First-principles data

- BeCdGeS₂O₂ (space group C2, monoclinic): PBEsol static dielectric constant 12.0
- Ga₂AlAs₃ (space group P31m, trigonal): r²SCAN volume 22.8 Å³/atom
- SbNS (space group P2₁/c, monoclinic): optB88-vdW formation energy -0.17 eV/atom
- MgTiIrAl (space group F4̄3m, cubic): r²SCAN lattice constant a 6.215 Å, density 8.061 g/cm³, mean distance to the nearest neighbour 2.691 Å, mean distance from Ti to its 8 nearest neighbours 2.691 Å
- Mg₃Cd₃Se₂Te₄ (space group P3m1, trigonal), -0.5% biaxial strain in the (0001) plane: RS-DDH calculated band gap 1.94 eV
- GeSi₅C₅Sn (space group P3m1, trigonal), at 5 GPa: GFN1-xTB (tight binding) volume 12.7 Å³/atom
- Pb₂MgSSe₂ (space group Imm2, orthorhombic), +1.5% uniaxial strain along [100], other dimensions held: optB88-vdW energy relative to the unstrained cell 1.748 meV/atom, uniaxial stress, positive in tension 1.397 GPa
- SrSnN₂ (space group I4̄2d, tetragonal): PBEsol mean electron effective mass 0.22 m_e
- ZrRh₂Cu (space group Fm3̄m, cubic): PBEsol (remark: without LO-TO splitting) highest zone-center phonon frequency 185 cm-1
- Cs3K2AuSb2 (space group R-3m): TASK calculated smallest direct gap 2.456 eV
- MgCd₂HgTe₄ (space group P3m1, trigonal): PBEsol elastic constant C13 26.87 GPa, elastic constant C33 66.51 GPa, elastic constant C44 10.78 GPa, Poisson's ratio (Hill average) 0.353, longitudinal speed of sound in a polycrystal 3.126 km/s, transverse speed of sound in a polycrystal 1.489 km/s
- Sr2AuP (space group R3m): PBEsol formation energy -0.81 eV/atom